DFT results

[HSE06 on r2SCAN geometries] InGaZnO4 in the amorphous state, Ga atom (bonded to 5 O; to 6 O without the defect; 2.49 Å from the defect) at an O vacancy holding one H (charge +1; as H on metal; the missing O was bonded to 1 In, 2 Ga and 1 Zn; nearest metals Ga at 1.9 Å, Zn at 2.1 Å, In at 2.3 Å, Ga at 2.5 Å and Ga at 2.9 Å) (remark: such values missed their lab check; a learned potential made the glass): C_Q (e²qQ/h) of ⁷¹Ga = 19.4 MHz